α-Si3N4 (P31c), O substituting for N (site 4 of 4), 1 in 16
functional: DFT-PBE
remark: doubtful: it includes the strain energy of another functional's geometry
substitution energy: 1.23 eV

Si-I, substitutional P (P_Si), on 1 of 32 sublattice sites
functional: SevenNet-l3i5 (machine-learned potential)
substitution energy: 0.30 eV

Ga4PAs2Sb (P3m1, No. 156), Se-for-P substitution (Se_P), on 1 of 4 sublattice sites
functional: PBE+D3
remark: doubtful: it includes the strain energy of another functional's geometry
substitution energy: 0.06 eV

Cu3AsSe4 (I-42m), Sb substituting for As, 1 in 4
functional: MACE-MPA-0 (machine-learned potential)
substitution energy: -0.25 eV